orthorhombic SnY₄PTe₂ in Imma, ordering with C2/m symmetry, 46% of pairs unlike; DFT (LDA); DOS near E_F (about ±0.4 eV) 0.335 states/eV per atom
cubic Zn₃BeSe₄ in P4̄3m; DFT (LDA); hole effective mass (harmonic mean over directions) 0.286 m_e
trigonal Ni₂PtRu₃ in P3m1; SevenNet-l3i5 (machine-learned potential); lowest q = 0 optical phonon frequency ν_opt (minus sign if imaginary) 44.79 cm-1
cubic YGe in F4̄3m; optB88-vdW; formation enthalpy 0.00 eV atom⁻¹